We ran PBEsol on a slab cut parallel to the (001) plane of Ni3La2Si2 (~12 Å thick, indexed on the ordered crystal's axes, outermost Ni replaced by Pt) and found that its work function is 4.3 eV.

We ran HSE06 on In substituting for Ge (site 4 of 5) in SnGe5Te6 [Cm] (1 in 15) and found that its computed widest gap near the Fermi level is 0.353 eV and its computed gap between filled and empty levels is 0.000 eV.

We ran AM05 on a neutral Mg-on-La antisite in MgLaPd [P-62m] (27-atom cell, from the pure elements) (remark: doubtful: it includes the strain energy of another functional's geometry) and found that its formation energy is 0.9 eV.

We ran HSE06 on Te substituting for Mo in MgMoN2 [P63/mmc] (1 in 8) and found that its computed widest gap near the Fermi level is 0.465 eV and its computed gap between filled and empty levels is 0.465 eV.

When a slab cut parallel to the (001) plane of AlPd2 (≈15 Å thick, Pd → Pt substitution at the outermost Pd sites) is calculated with LDA (VWN) (remark: doubtful), the density of states within about 0.2 eV of the Fermi level is 0.285 states/eV per atom.

When Re substituting for Ta in TaNbO5 [Cc] (1 in 4) is calculated with AK13 (remark: doubtful: differences from other cells or methods may come from unequal k-meshes, smearings or other settings), the largest spin moment on one atom is 1.669 μB.

When a neutral Ti-on-Mo antisite (site 4 of 4) in TiNbMo6 [Amm2] (32-atom cell, from the pure elements) is calculated with HSE06 (remark: doubtful: it includes the strain energy of another functional's geometry), the formation energy is 0.1 eV.

We ran PBEsol on Mo3VTa2 [P4/mmm] and found that its lowest optical phonon at the zone centre (negative if imaginary) is 68.50 cm⁻¹.

When Zr3Ta2AlC2 [P3m1] is calculated with HSE06, the density of states within about 0.2 eV of the Fermi level is 0.508 states/eV per atom.

We ran MACE-MPA-0 (machine-learned potential) on a neutral Al-on-Pt antisite in LaPtPdAl2 [P4/nmm] (30-atom cell, from the pure elements) and found that its formation energy is 1.9 eV.

When the (100) surface of Cs2VF4 [I4/mmm] (6.3 Å film) is calculated with r2SCAN (remark: not the ground state), the largest spin moment on one atom is 2.416 μB.

When the P_Te defect (site 1 of 5) in ZnCd5SeTe5 [Cm] (1 in every 15 substituted) is calculated with HSE06 (remark: doubtful: it includes the strain energy of another functional's geometry), the substitution energy is 2.0 eV.

We ran r2SCAN on the F_O defect (4-fold site) in HfO2 [Pca21] (1 in every 16 substituted) and found that its computed widest gap near the Fermi level is 4.839 eV and its computed gap between filled and empty levels is 0.000 eV. Experimentally, undoped HfO2 (monoclinic, P21/c) has a band gap of 5.7 eV.

When a (10-10)-oriented surface of Ga4NiRu2La [R-3m] (film 3.6 angstroms in thickness) is calculated with r²SCAN+rVV10, the work function is 3.9 eV.

We ran r2SCAN on Al12NiCu [R-3] and found that its density is 3.537 g/cm³, its mean distance to the nearest neighbour is 2.697 Å, its lattice constant a is 7.309 Å, its lattice constant c is 13.58 Å, its mean distance from Ni to its 12 nearest neighbours is 2.727 Å and its mean distance from Cu to its 12 nearest neighbours is 2.766 Å.

When Pt2ZrS2Se4 [P3m1] is calculated with r²SCAN+rVV10 (remark: doubtful: it includes the strain energy of another functional's geometry), the formation energy is -0.9 eV per atom.